Calculated properties

When Nb₃Te₄V₂ [Cm, #8] (double counting: fixed, bands: r2scan, kelvin: 600) is calculated with r²SCAN+DMFT at 600 K with a fixed double counting, the magnetic-ion character at the poorer band edge in DMFT, set to 0 if gapless or if a wide band determines the gap is 0.00 %.